r2SCAN gives V₂MgS₆ in C2/m (+1.5% biaxial strain in the (001) plane) a lattice constant a of 11.98 Å, a lattice constant b of 4.257 Å, a lattice constant c of 8.437 Å, a density of 2.503 g/cm³, a mean distance to the nearest neighbour of 2.197 Å and a shortest distance from S to its first shell of neighbours of 2.069 Å. HSE06 gives PtNbSi₂ in P4/nmm an elastic constant C33 of 285.4 GPa, an elastic constant C44 of 106.1 GPa, a Poisson's ratio (Hill average) of 0.255, a longitudinal speed of sound in a polycrystal of 5.981 km/s, a transverse speed of sound in a polycrystal of 3.429 km/s and an elastic Debye temperature of 458.8 K. HSE06 gives CuRuBa₂N in P4/mmm a computed band gap of 0.00 eV. OFR2 predicts that MoTa₄ in R-3m has a volume of 17.2 Å³/atom. LDA (VWN) gives YNi4Ga in Cmmm (on the lattice of YNi4Si) a density of states within about 0.2 eV of the Fermi level of 0.506 states/eV per atom. PBEsol gives TiMoGe2Si2 in F222 a volume of 14.3 Å³/atom. r2SCAN gives Al5PAsSb3 in Imm2 (at 3 GPa) a lattice constant a of 4.145 Å, a lattice constant b of 4.147 Å, a lattice constant c of 29.13 Å, a density of 4.019 g/cm³, a mean distance to the nearest neighbour of 2.517 Å and a shortest distance from As to its first shell of neighbours of 2.460 Å. PBEsol predicts that Fe₃TiTaSc in I4/mmm has a density of states within about 0.4 eV of the Fermi level of 0.595 states/eV per atom, a shear modulus (Hill average) of 92.32 GPa, a Young's modulus (Hill average) of 238.5 GPa, a highest zone-centre vibration of the computed cell of 326.8 cm⁻¹, an energy of mixing from ScTi2Fe3 and ScTa2Fe3 in the P4/mmm structure of -31.29 meV/atom and a Poisson's ratio (Hill average) of 0.292. LAK predicts that Ga₂CdSiAs₄ in I-42m has a computed smallest direct gap of 1.199 eV. r2SCAN gives Tl₂RbKO₂ in Cm a static permittivity of 9.6. r2SCAN predicts that Zn₃Mg₃Se₅Te in P3m1 has a mean electron mass of 0.17 m_e. r2SCAN gives Be₄HgCdS₆ in P3m1 a hole mass (harmonic mean over directions) of 0.757 m_e. vdW-DF-cx gives In₂HgSeTe₃ in P1 an energy of formation of -0.32 eV/atom. PBEsol predicts that CdY3N in Pmmm has an energy of formation of -0.85 eV/atom. HSE06 gives Al₄SeS₅ in P1 a volume of 22.8 Å³/atom. HSE06 gives La₂AsO₂ in I4/mmm (on the lattice of Y2AsO2) (remark: without LO-TO splitting) a top optical phonon of 544 cm-1.